Cu (Fm-3m), fully relaxed (110)[1-10] shear deformation / r²SCAN / separation of the neighboring copper atoms pulled apart most when sheared to 14% strain: 2.643 Å / separation of the neighboring copper atoms pulled apart most when sheared to 15.8% strain: 2.661 Å / separation of the neighboring copper atoms pulled apart most when sheared to 17.5% strain: 2.678 Å